- Al6AsSb5 (Pmm2): DFT (r2SCAN) longitudinal wave velocity of the polycrystalline aggregate 5.019 km/s, polycrystalline transverse sound velocity 2.875 km/s, θD from the mean sound velocity 311.9 K
- ZrRuCuAl (F-43m): MACE-MPA-0 (machine-learned potential) longitudinal wave velocity of the polycrystalline aggregate 5.202 km/s, polycrystalline transverse sound velocity 2.047 km/s, θD from the mean sound velocity 276.6 K
- Ir7Ga (Fm-3m): DFT (r2SCAN) longitudinal wave velocity of the polycrystalline aggregate 5.382 km/s, polycrystalline transverse sound velocity 3.051 km/s, θD from the mean sound velocity 417.4 K
- Ga4P3N (Pm-3m), on the lattice of Ga4As3N: PET-OMat-S (machine-learned potential) longitudinal wave velocity of the polycrystalline aggregate 4.484 km/s, polycrystalline transverse sound velocity 2.650 km/s, θD from the mean sound velocity 336.7 K
- Y3SnN (Pm-3m): SevenNet-l3i5 (machine-learned potential) longitudinal wave velocity of the polycrystalline aggregate 4.813 km/s, polycrystalline transverse sound velocity 2.619 km/s, θD from the mean sound velocity 310.4 K
- Fe6Mn5Ni (Immm): DFT (PBEsol) (remark: doubtful) longitudinal wave velocity of the polycrystalline aggregate 6.823 km/s, polycrystalline transverse sound velocity 4.045 km/s, θD from the mean sound velocity 611.2 K
- LiCu3 (Pm-3m): DFT (PBEsol) longitudinal wave velocity of the polycrystalline aggregate 4.871 km/s, polycrystalline transverse sound velocity 2.486 km/s, θD from the mean sound velocity 368.7 K
- BaSrHgGe (F-43m): DFT (r2SCAN) longitudinal wave velocity of the polycrystalline aggregate 3.153 km/s, polycrystalline transverse sound velocity 1.865 km/s, θD from the mean sound velocity 193.5 K
- Sc3In (Pm-3m): MACE-MPA-0 (machine-learned potential) longitudinal wave velocity of the polycrystalline aggregate 5.090 km/s, polycrystalline transverse sound velocity 3.122 km/s, θD from the mean sound velocity 358.3 K; vs experiment: Sc3In (P63/mmc): Debye temperature = 343 K (from elastic constants, sound velocity)
- Cs2RbCrF6 (Fm-3m): MACE-MPA-0 (machine-learned potential) longitudinal wave velocity of the polycrystalline aggregate 3.428 km/s, polycrystalline transverse sound velocity 1.797 km/s, θD from the mean sound velocity 217.0 K
- LiVOsSn (F-43m), cell parameters taken from LiNbOsSn: PET-OMAD-S (machine-learned potential) longitudinal wave velocity of the polycrystalline aggregate 4.014 km/s, polycrystalline transverse sound velocity 1.643 km/s, θD from the mean sound velocity 221.5 K
- MgHf3N (Pm-3m): PET-OMat-S (machine-learned potential) longitudinal wave velocity of the polycrystalline aggregate 4.696 km/s, polycrystalline transverse sound velocity 2.610 km/s, θD from the mean sound velocity 331.4 K
- Hf2CrNi (P4/mmm): DFT (r2SCAN) longitudinal wave velocity of the polycrystalline aggregate 4.290 km/s, polycrystalline transverse sound velocity 2.271 km/s, θD from the mean sound velocity 297.5 K
- Au4CoGa (Cmmm): DFT (r2SCAN) longitudinal wave velocity of the polycrystalline aggregate 3.322 km/s, polycrystalline transverse sound velocity 1.208 km/s, θD from the mean sound velocity 161.4 K
- CoLi7 (Fm-3m): DFT (r2SCAN) (remark: not the ground state; doubtful) longitudinal wave velocity of the polycrystalline aggregate 5.040 km/s, polycrystalline transverse sound velocity 2.882 km/s, θD from the mean sound velocity 365.8 K
- W2CrMn (Fm-3m): MACE-MPA-0 (machine-learned potential) longitudinal wave velocity of the polycrystalline aggregate 5.660 km/s, polycrystalline transverse sound velocity 2.733 km/s, θD from the mean sound velocity 381.7 K
- SnTe2 (Pa-3): DFT (r2SCAN) longitudinal wave velocity of the polycrystalline aggregate 2.578 km/s, polycrystalline transverse sound velocity 0.848 km/s, θD from the mean sound velocity 86.56 K
- ScPdGa (P-6m2): DFT (r2SCAN) longitudinal wave velocity of the polycrystalline aggregate 4.844 km/s, polycrystalline transverse sound velocity 2.418 km/s, θD from the mean sound velocity 311.7 K
- Ir7Sn (Fm-3m): PET-OMat-S (machine-learned potential) longitudinal wave velocity of the polycrystalline aggregate 5.075 km/s, polycrystalline transverse sound velocity 2.843 km/s, θD from the mean sound velocity 381.1 K
- TaPt2 (Fd-3m): EAM (force field) longitudinal wave velocity of the polycrystalline aggregate 3.617 km/s, polycrystalline transverse sound velocity 1.517 km/s, θD from the mean sound velocity 199.4 K
- MnFe2Ge3 (Cmmm): DFT (r2SCAN) longitudinal wave velocity of the polycrystalline aggregate 5.419 km/s, polycrystalline transverse sound velocity 3.165 km/s, θD from the mean sound velocity 425.7 K
- RhLi7 (Fm-3m): MACE-MPA-0 (machine-learned potential) longitudinal wave velocity of the polycrystalline aggregate 4.505 km/s, polycrystalline transverse sound velocity 2.192 km/s, θD from the mean sound velocity 292.1 K
- RbCrTeO6 (P312): DFT (PBEsol) longitudinal wave velocity of the polycrystalline aggregate 4.508 km/s, polycrystalline transverse sound velocity 2.348 km/s, θD from the mean sound velocity 312.2 K
- Pt3PdCo4 (P4mm): DFT (PBEsol) longitudinal wave velocity of the polycrystalline aggregate 5.159 km/s, polycrystalline transverse sound velocity 2.776 km/s, θD from the mean sound velocity 393.9 K
- Ba6SnO8 (Fm-3m): rigid-ion Morse (force field) longitudinal wave velocity of the polycrystalline aggregate 4.226 km/s, polycrystalline transverse sound velocity 2.397 km/s, θD from the mean sound velocity 288.0 K
- CrNi3S4 (P-43m): PET-OMat-S (machine-learned potential) longitudinal wave velocity of the polycrystalline aggregate 4.799 km/s, polycrystalline transverse sound velocity 2.520 km/s, θD from the mean sound velocity 323.4 K
- Mo7Co (Im-3m): PET-OMat-S (machine-learned potential) longitudinal wave velocity of the polycrystalline aggregate 6.056 km/s, polycrystalline transverse sound velocity 3.136 km/s, θD from the mean sound velocity 421.6 K
- V3CuN (Pm-3m): PET-OMat-S (machine-learned potential) longitudinal wave velocity of the polycrystalline aggregate 6.641 km/s, polycrystalline transverse sound velocity 2.922 km/s, θD from the mean sound velocity 430.9 K
- FeRhPd2 (P4/mmm), cell parameters taken from FeRhNi2: DFT (r2SCAN) longitudinal wave velocity of the polycrystalline aggregate 7.189 km/s, polycrystalline transverse sound velocity 3.530 km/s, θD from the mean sound velocity 517.1 K
- FeMnPtAu5 (Pmm2): DFT (r2SCAN) longitudinal wave velocity of the polycrystalline aggregate 3.401 km/s, polycrystalline transverse sound velocity 1.298 km/s, θD from the mean sound velocity 172.4 K
- Ni3Ag (Pm-3m): PET-OMat-S (machine-learned potential) longitudinal wave velocity of the polycrystalline aggregate 5.182 km/s, polycrystalline transverse sound velocity 2.653 km/s, θD from the mean sound velocity 382.2 K
- ordered CrTa0.5Nb0.5C2 (P2/m): DFT (r2SCAN) longitudinal wave velocity of the polycrystalline aggregate 7.801 km/s, polycrystalline transverse sound velocity 4.777 km/s, θD from the mean sound velocity 724.1 K